Computed values

With rev-vdW-DF2, we obtain for HfSeTe (P2/m) a density of electronic states g(E) within roughly 0.4 eV on either side of the Fermi level of 0.209 states/eV per atom.